Computed values

- Sr2Sc2O5 (001) surface (C2/m), 11.1 Å film: HISS ionization potential 6.8 eV